Simulation summary

When an SnS-type monolayer of PbSnSSe (Sn and Se above, Pb and S below) (uniform polarization reversal at fixed lattice, s is the path length over all atoms) is calculated with r²SCAN+rVV10 (remark: not checked against measurements), the metal off-centering along the armchair direction at s = 0.05 Å is 0.15 Å, the metal off-centering along the armchair direction at s = 0.11 Å is 0.11 Å, the metal off-centering along the armchair direction at s = 0.17 Å is 0.05 Å, the metal off-centering along the armchair direction at s = 0.22 Å is 0.01 Å and the metal off-centering along the armchair direction at s = 0.24 Å is 0.00 Å.